DFT results

O interstitial in low-density amorphous InGaZnO$_{4}$ (4.75 g/cm³), at a site where it rests at charge 0 as a peroxide ion, with O bonded to In at 2.17 Å, In at 2.25 Å, and O bonded to Zn at 2.09 Å, In at 2.16 Å, Fermi level at the conduction band minimum, against ½O2 by HISS (remark: a learned potential made the glass; not checked against measurements, and a related check on crystals missed; one site in one model) → E^f (q = 0) 0.39 eV
gas-phase electron-impact dissociative ionization MnO + e⁻ → O⁺ + Mn + 2e⁻ by CCSD(T)//ωB97X-D3(BJ) (remark: not checked against measurements; some of this molecule's thresholds have a large triples correction) → thermodynamic threshold (T = 0 K) 17.20 eV
amorphous SiO$_{2}$ surface with an OH density of 4.1 nm⁻², reaction O-[C3H9Si]* + HfI4 → O-HfI3* + [C3H9Si]I at a full inhibitor layer of (dimethylamino)trimethylsilane (bound by SiMe3(NMe2) + H* → SiC3H9* + C2H7N; 2.8 per nm²), less one molecule per cell,, 1.45 nm² cell by HSE06-D3(BJ)//r2SCAN+rVV10 (remark: not checked against measurements; one patch of a glass that a learned potential made; the slab has a lower form) → ΔE$_{r}$ for forming the adsorbed products from the non-interacting reactants -0.68 eV, ΔE$_{r}$ for non-interacting reactants going to non-interacting products -0.58 eV
amorphous indium gallium zinc oxide with an atomic ratio of In:Ga:Zn = 3:1:2, O atom (of a hydroxyl; neighbours In at 2.11 Å (which has 5 O), In at 2.14 Å (6 O); H at 0.988 Å; 0.99 Å from the defect) at interstitial H (charge +1; as a hydroxyl; nearest metals In at 2.4 Å, In at 2.6 Å, In at 2.8 Å, In at 2.9 Å and In at 3.4 Å) by r2SCAN ΔSCF (remark: a learned potential made the glass; without the cell's charged background, about 0.2 eV higher per unit of positive charge) → core-electron binding energy shift ΔCEBE of O 1s from the O mean in the defect-free film 1.07 eV
Rh-for-W substitution in a freestanding 2H-phase WS$_{2}$ monolayer by rev-vdW-DF2 → thermodynamically stable charge state with the Fermi level at mid-gap 0.00 e
clean (010) face of orthorhombic NiSi (Pnma, shortest axis b), C atom (bonded to H, 2 C and Pt) of intact adsorbed Pt(MeCp)Me3, coverage 0.89 per nm² by RPBE ΔSCF on r2SCAN+rVV10 geometries (remark: not checked against measurements; the thin slab distorts; the surface is metastable, as it has a lower form; partly dissociated, with a bond stretched by over 18%; at best metastable, as a reacted form is lower) → core-level C 1s binding-energy shift (relative to C bonded to H, 2 C and Pt in gaseous Pt(MeCp)Me3, 1.41, 1.43 and 2.33 Å from its heavy neighbours, after adding the adsorbate-free surface's work function) -1.37 eV
an N dangling bond (backed by two Si) with Se in place of the N near the interface of nitrided SiO2 on Si(001), 2.0 Å into the amorphous SiO2 from interface 2 by HSE06 (remark: one site in one model; shallow levels aren't counted) → charge state of lowest formation energy over the whole Si band gap 0.00 e
beta-N$_{4}$Si$_{3}$ (#176), Si-site Fe, charge -1, spin 5/2, about Cs symmetry, nucleus: N with 2 Si at 1.68 Å and 1 Fe at 1.90 Å, 1.9 Å from the atom with the most spin by HSE06 → isotropic part of the nitrogen-14 hyperfine tensor 5.54 MHz, ¹⁴N anisotropic hyperfine constant b (A∥ = a + 2b) -0.94 MHz, e²Qq/h (¹⁴N) -1.29 MHz, η$_{Q}$ 0.80, Voronoi spin population of the atom 0.177 electrons, s-orbital spin population in the atom's PAW sphere 0.010 electrons
the gas-phase dissociative electron attachment e⁻ + GeH3(CF3) → GeH2(CF3)⁻ + H by B2GP-PLYP-D3(BJ)//ωB97X-D3(BJ) (remark: not checked against measurements) → thermodynamic threshold (T = 0 K) 1.18 eV
the gas-phase dissociative ionization e⁻ + RhS → Rh + S⁺ + 2 e⁻ by B2GP-PLYP-D3(BJ)//ωB97X-D3(BJ) (remark: not checked against measurements; a ground state's spin is unsure; an atom's spin-orbit lowering may be too small) → thermodynamic threshold (T = 0 K) 13.99 eV
amorphous In-Ga-Zn oxide (In:Ga:Zn = 2:2:1), O atom (bonded to 3 In and 1 Zn at 1.97 to 2.30 Å), defect-free, quenched sample 7 by LAK on r2SCAN geometries (remark: such values missed their lab check; a learned potential made the glass) → NQCC C_Q for ¹⁷O -2.50 MHz
amorphous indium gallium zinc oxide with an atomic ratio of In:Ga:Zn = 3:1:1, O atom (bonded to 4 In; 3.29 Å from the defect) at interstitial H (charge -1; as a hydroxyl; nearest metals In at 2.6 Å, In at 2.6 Å, In at 3.2 Å, Ga at 3.3 Å and Zn at 3.7 Å) by HSE06 on r2SCAN geometries (remark: such values missed their lab check; a learned potential made the glass; metals trap two of the electrons, and in HSE06 such forms are almost never as stable as charge +1) → NQCC C_Q for ¹⁷O 1.90 MHz
bare (111)-oriented rhodium surface, surface Rh atom (bonded to 9 Rh, and to C and S of the adsorbate; 0.2 Å above the adsorbate-free surface's top heavy atom) beside reacted thiophene (rearranged), coverage 1.01 per nm² by RPBE ΔSCF on r2SCAN+rVV10 geometries (remark: its lab check passed, but had no case like this; other products may be lower) → Rh 3d5/2 BE (vs. E$_{F}$, one-point calibration to experiment) 307.40 eV, ΔBE(Rh 3d5/2) vs. the substrate peak 0.18 eV
porous organosilicate glass (SiCOH) with a CH3:Si ratio of 2:3 (Si$_{27}$C$_{18}$O$_{45}$H$_{54}$ model), reaction Si-CH3 + H2 → Si-H + CH4 of one molecule with one Si-CH3 bond, at one 1.84 Å bond picked as typical, with the attacked Si bonded to 3 O and 1 C, and the leaving C to 3 H and 1 Si at angles of 111°, 111° and 112° to the bond by rev-vdW-DF2 on r2SCAN+rVV10 geometries (remark: barely checked against measurements; the glass is a bond-switching model; other bonds change too; probably about 0.2 eV too low, to judge by coupled cluster on molecules) → ΔE‡ (relative to the separated gas molecule and glass) 2.92 eV, ΔE‡ relative to the molecule's lowest minimum beside the bond 2.98 eV
amorphous indium gallium zinc oxide with an atomic ratio of In:Ga:Zn = 2:1:1, O atom (bonded to 2 In and 2 Zn; to 2 In and 1 Zn without the defect; 2.94 Å from the defect) at an O vacancy (charge 0; the missing O was bonded to 2 In and 1 Ga; nearest metals Ga at 1.6 Å, In at 1.9 Å, In at 2.6 Å, Zn at 2.7 Å and Zn at 2.9 Å) by r2SCAN (remark: not checked against measurements; a learned potential made the glass; with the core hole its sign may differ) → O 1s binding energy shift without final-state effects, relative to the O average in the defect-free film -0.11 eV, O 1s binding energy shift without final-state effects, relative to the same atom in the absence of the defect 0.05 eV
Ga dangling bond back-bonded to three N atoms near the Si$_{3}$N$_{4}$/GaN(1$\bar{1}$00) interface, 0.7 Å into the GaN from interface 1, total charge 0, reaction: Ga• + H2 → Ga-H + H by LC-ωPBE (remark: one path at one site in one model; not checked against measurements) → initial-state energy relative to the isolated neutral dangling bond and gas-phase H$_{2}$ 0.56 eV, energy of the separated products relative to the separated reactants 1.31 eV
bare amorphous HfO2, etch step *OH + *OH → *O + H2O(g) (H2O forming from OH and a neighbouring OH; once the site has reacted with 2 HBr), 1.19 nm² cell by rev-vdW-DF2//r2SCAN+rVV10 (remark: not checked against measurements; one patch of a glass that a learned potential made; the initial surface may have a lower form) → ΔE to the separated products 1.57 eV, reaction energy with the adsorbed products as the final state 0.48 eV
the gas-phase reaction Ge(NMe2)2(OiPr)2 → Ge(NMe2)(OiPr)2 + NMe2 by a collision-limit estimate on r2SCAN-D4//PBE0-D3(BJ) (remark: not checked against measurements) → log10 of an upper bound on the high-pressure rate constant in s⁻¹ at 200 °C -9.0, log10 of an upper bound on the high-pressure rate constant in s⁻¹ at 300 °C -3.8, log10 of an upper bound on the high-pressure rate constant in s⁻¹ at 400 °C -0.1
bond scission of adsorbed Al(CH$_{3}$)$_{2}$F that gives Al(CH$_{3}$)$_{2}$* and F* on molybdenum (111) by RPBE//rev-vdW-DF2 (remark: this method puts whole depositions too far uphill) → ΔE$_{r}$ (each adsorbed species calculated separately) 0.39 eV
gas-phase dissociation GeMe2Br2 → GeMe2Br + Br by B2GP-PLYP-D3(BJ)//ωB97X-D3(BJ) (remark: not checked against measurements) → ΔE$_{diss}$(0 K) 3.64 eV
a 6-atom Ti cluster on Ti(0001), lowest form found, unreacted with the surface by r2SCAN+rVV10 (remark: this method missed its lab check; the slab's magnetism may be an artefact; a cluster changed between flat and heaped in this method) → binding energy per atom relative to isolated adatoms (positive = bound) 0.18 eV, detachment energy of one atom to an isolated adatom 0.45 eV, formation energy per atom with respect to bulk metal 0.49 eV, per-atom atomization energy of the supported cluster, to free atoms and the bare surface 4.38 eV, fragmentation energy into adsorbed clusters of 4 and 2 atoms 0.65 eV, fragmentation energy into adsorbed clusters of 3 and 3 atoms 0.58 eV
In-doped m-HfO$_{2}$ (P21/c), 6.25 cat% In, with 1.56% compensating O vacancies, clamped to the polar phase's (001) plane at 0% biaxial strain, in its own lowest orientation, one quasi-random Hf30In2O63 cell by r2SCAN (remark: not checked against measurements) → shortest pseudocubic lattice parameter 5.040 Å, middle pseudocubic lattice parameter 5.248 Å, longest pseudocubic lattice parameter 5.289 Å
gas-phase reaction Cu(acac)2 → Cu(acac) + acac, acac: acetylacetonate by r2SCAN+rVV10//PBE0-D3(BJ) (remark: not checked against measurements) → ΔH$_{rxn}$ at 298 K 334.8 kJ/mol
OH-terminated Si(111) (one OH per surface Si atom), Cl atom (in ClMoO2; bonded to Mo) of the adsorbed product of the step O-H* + MoO2Cl2 → O-MoO2Cl* + HCl, coverage 0.87 per nm² by PBEsol ΔSCF on r2SCAN+rVV10 geometries (remark: not checked against measurements; an idealized termination; the product may have lower forms; less sure, as electrons probably drifted into a level that the hole pulls down) → Cl 2p3/2 binding energy shift relative to Cl bonded to Mo in gas-phase MoO$_{2}$Cl$_{2}$ -2.49 eV
short-circuited Pt(111)/wurtzite Al$_{0.67}$Sc$_{0.33}$N(0001)/Pt(111) capacitor, 8 cation planes thick, ordered alloy with zigzag chains of the rarer cation, at +2% biaxial strain, fcc Pt strained to fit the film, abrupt single-domain model by LDA on r2SCAN+rVV10 geometries (remark: the same calculation in r2SCAN+rVV10 missed its lab check; includes any change in the interface's bonding) → n-type SBH difference between polarization states (away from minus toward the electrode) -0.08 eV
clean Si0.5Ge0.5(001)-2×1, band of the antisymmetric Si-H stretch of SiH3 bonded to Si (one mode per cell) at the reacting site after the step SiH4(g) → SiH3* + H* (at the two atoms of one dimer (bare Si and bare Si)), 2.5 nm² cell by rev-vdW-DF2 (remark: the product may have lower forms) → mean length of the bonds involved in the stretch 1.497 Å
Ge(OH)$_{3}$-OSi(OH)$_{3}$ + HF$_{2}$⁻ reaction (aqueous, Ge-O cleavage, SiGe oxide cluster model), 3 further explicit waters, etchant at 1 mol/L, associative path by PBE0-D3(BJ)/SMD//B3LYP-D4 (remark: this method missed its lab check) → Gibbs energy of activation at 25 °C taken as the largest increase from the reactants or any preceding minimum on or off the reaction path 28.0 kJ/mol, log10 of the pseudo-first-order Eyring rate constant per bond in s⁻¹ at 25 °C and 1 mol/L etchant 7.9
product adduct of the vapor-phase abstraction step NbF$_{5}$ + SiCl$_{3}$ → NbF$_{4}$ + SiCl$_{3}$F, doublet by ωB97X-D3(BJ) → Nb–F distance (bond broken in the reaction) 2.46 Å, niobium-fluorine bond order from Mayer analysis for the bond that the reaction breaks 0.11, Si-F bond distance (bond that forms during the reaction) 1.62 Å, Mayer bond order (MBO) of the Si–F bond created during the reaction 0.97
wurtzite AlN (#186), N-site P, charge +3, spin 1/2, about C1 symmetry, nucleus: Al with 4 N at 1.87 to 1.91 Å, 4.98 Å from the atom with the most spin by DD-PBE0 on HSE06 geometries (remark: a lower, rearranged state exists) → Voronoi spin population of the atom 0.007 electrons
gas-phase dissociative ionization e⁻ + ZnCl2(NHMe2) → ZnCl2⁺ + HNMe2 + 2 e⁻ by r2SCAN-D4//ωB97X-D3(BJ) (remark: not checked against measurements) → thermodynamic threshold (T = 0 K) 12.34 eV
gas-phase reaction PH2Br → PH + HBr by PBE0-D3(BJ) (remark: not checked against measurements) → heat of reaction at 298 K (ΔH, negative if exothermic) 230.2 kJ/mol, reaction entropy ΔS$_{r}$ (298 K, 1 bar) 127 J/(mol K)
4H polytype of SiC (P6₃mc) with tin substituted for 2.78% of its silicon atoms (1.3×10²¹ dopants per cm³), periodic array of neutral dopants, site beside 4 C (hexagonal), at the undoped r2SCAN lattice, site symmetry 3m, no spin-orbit coupling by HSE06 on r2SCAN geometries (remark: not checked against measurements; another form is close in energy, and other methods may prefer it) → conduction-band velocity normalised to the undoped value, after correction for supercell folding, at the energy to which one electron per dopant would fill the band 1, spectral weight of the unfolded conduction band at the level corresponding to one electron per dopant 96 %, proportion of conduction-band wavefunction weight on Sn sites at E$_{F}$ assuming one electron per dopant 2.2 %, fraction of the conduction band on the replaced host atom prior to doping, at the filling level for one electron per dopant 1.9 %